First-principles data

GeLi₂Se₄Zr [P2/m]
functional: DFT (PBEsol)
electronic density of states near the Fermi level (within about 0.4 eV): 0.115 states/eV per atom

Mg2CoAl3 [P63/mmc], neutral Al vacancy, 36-atom cell
functional: DFT (PBEsol)
electronic density of states near the Fermi level (within about 0.4 eV): 0.510 states/eV per atom

Sr8Sb5Te [I-4], Ba substituting for Sr (site 1 of 2), 1 in 16
functional: HISS
electronic density of states near the Fermi level (within about 0.4 eV): 0.498 states/eV per atom

GeHf₂ [I4/mcm], As_Ge center, 1 out of 8
functional: DFT (r2SCAN)
electronic density of states near the Fermi level (within about 0.4 eV): 0.373 states/eV per atom

AlGaMg₆Pd₂ [Pmm2]
functional: LAK
electronic density of states near the Fermi level (within about 0.4 eV): 0.338 states/eV per atom

C₃MoTi₂ [Pnma]
functional: DFT (PBEsol)
electronic density of states near the Fermi level (within about 0.4 eV): 0.350 states/eV per atom

Hf₅N₆Sc [C2/m], Sc_Hf (q = 0) center (site 2 of 3), 36-atom supercell
functional: DFT (r2SCAN)
electronic density of states near the Fermi level (within about 0.4 eV): 0.277 states/eV per atom

GdSn₃ [P4/mmm], La_Gd center, 1 out of 8
functional: LDA (VWN)
electronic density of states near the Fermi level (within about 0.4 eV): 0.879 states/eV per atom
spin polarization near the Fermi level: -6.02 %
total magnetization of the cell: 6.745 μ_B
largest local spin magnetic moment μ_spin: 6.868 μ_B

D022 Al₃Ta, Ru_Al center (site 1 of 2), 1 out of 27
functional: r2SCAN-L
electronic density of states near the Fermi level (within about 0.4 eV): 0.324 states/eV per atom

In₃PtY₄ [P4/mmm], Au_Pt center, 1 out of 4
functional: HISS
electronic density of states near the Fermi level (within about 0.4 eV): 0.430 states/eV per atom

Al₃As₂In₃N₄ [Cm], V_N (q = 0) center (next to 3 Al), 36-atom supercell
functional: DFT-LDA
electronic density of states near the Fermi level (within about 0.4 eV): 0.194 states/eV per atom

Y12Ni6Sn [Im-3]
functional: hybrid DFT (HSE06)
electronic density of states near the Fermi level (within about 0.4 eV): 0.645 states/eV per atom

Ba₄GeZn₃ [Pmm2]
functional: DFT-LDA
electronic density of states near the Fermi level (within about 0.4 eV): 0.856 states/eV per atom

AlNiPdTi [F-43m], V_Ni (q = 0) center, 32-atom supercell
functional: mBEEF
electronic density of states near the Fermi level (within about 0.4 eV): 0.716 states/eV per atom

AgBr₃Rb [I4/m], V_Ag (q = 0) center (site 2 of 2), 30-atom supercell
functional: DFT (PBEsol)
electronic density of states near the Fermi level (within about 0.4 eV): 0.360 states/eV per atom

AuCo₂Zr₂ [P4/mbm]
functional: SG4
electronic density of states near the Fermi level (within about 0.4 eV): 0.957 states/eV per atom

LaP₄ScY₂ [P2/m], V_Sc (q = 0) center, 32-atom supercell
functional: r2SCAN+SOC
electronic density of states near the Fermi level (within about 0.4 eV): 0.348 states/eV per atom

Cu₃Pt₂ [C2/m], V_Cu (q = 0) center (site 2 of 2), 30-atom supercell
functional: DFT (r2SCAN)
electronic density of states near the Fermi level (within about 0.4 eV): 0.608 states/eV per atom

Ca₆MoO₈ [I4/mmm]
functional: DFT (r2SCAN)
electronic density of states near the Fermi level (within about 0.4 eV): 0.256 states/eV per atom
spin polarization near the Fermi level: 100 %
largest local spin magnetic moment μ_spin: 1.586 μ_B

Rh₇Sb₆Yb₄ [Im-3m]
functional: PBEsol+SOC
electronic density of states near the Fermi level (within about 0.4 eV): 0.410 states/eV per atom

MoN₂Ta₂W [P4mm]
functional: DFT (r2SCAN)
electronic density of states near the Fermi level (within about 0.4 eV): 0.225 states/eV per atom
alloy formation enthalpy from the P4/nmm parent compounds TaMoN and TaWN: -1.494 meV per atom

Ta2RuFe3 [P63/mmc]
functional: r2SCAN+rVV10
electronic density of states near the Fermi level (within about 0.4 eV): 0.974 states/eV per atom
spin polarization near the Fermi level: 4.15 %
largest local spin magnetic moment μ_spin: 2.529 μ_B

Sc3Fe4Ge2Si2 [Immm], neutral Sc vacancy (6-fold site), 33-atom cell
functional: hybrid DFT (HSE06)
remark: not the ground state
electronic density of states near the Fermi level (within about 0.4 eV): 0.330 states/eV per atom
spin polarization near the Fermi level: -15.19 %
total magnetization of the cell: 31.01 μ_B
largest local spin magnetic moment μ_spin: 2.944 μ_B

GeInLa₆Pb [P-6]
functional: DFT (PBEsol)
electronic density of states near the Fermi level (within about 0.4 eV): 1.201 states/eV per atom
alloy formation enthalpy from the P-62m parent compounds La₆InGe₂ and La₆InPb₂: 2.173 meV per atom

C₃GeSi₈ [Pmm2], V_Si (q = 0) center (site 2 of 5), 48-atom supercell
functional: GFN1-xTB (tight binding)
electronic density of states near the Fermi level (within about 0.4 eV): 0.238 states/eV per atom

Bi₄BrI₃Pb₈ [R-3m]
functional: SOGGA11
electronic density of states near the Fermi level (within about 0.4 eV): 0.075 states/eV per atom

Au₆CaGa₂ [P-31m], V_Ga (q = 0) center, 27-atom supercell
functional: DFT (PBEsol)
electronic density of states near the Fermi level (within about 0.4 eV): 0.372 states/eV per atom

GeMn₂Ni₃ [R-3m]
functional: rVV10
electronic density of states near the Fermi level (within about 0.4 eV): 0.711 states/eV per atom
spin polarization near the Fermi level: -25.42 %
largest local spin magnetic moment μ_spin: 3.532 μ_B

Li₂PdSb [F-43m], V_Pd (q = 0) center, 32-atom supercell
functional: r2SCAN+D3(BJ)
electronic density of states near the Fermi level (within about 0.4 eV): 0.308 states/eV per atom

CCrN₂Ti₂ [I4mm], Nᵢ (q = 0) center, 30-atom supercell
functional: DFT (PBEsol)
remark: not the ground state
electronic density of states near the Fermi level (within about 0.4 eV): 0.434 states/eV per atom
spin polarization near the Fermi level: 11.55 %
total magnetization of the cell: 3.076 μ_B
largest local spin magnetic moment μ_spin: 1.820 μ_B

Sc2SnN [P63/mmc], neutral Sn interstitial, 32-atom cell
functional: DFT-LDA
electronic density of states near the Fermi level (within about 0.4 eV): 0.394 states/eV per atom

AuCa₄Ga₃ [Pmm2], V_Ca (q = 0) center (next to 4 Au and 3 Ga), 32-atom supercell
functional: r2SCAN+rVV10+SOC
electronic density of states near the Fermi level (within about 0.4 eV): 0.523 states/eV per atom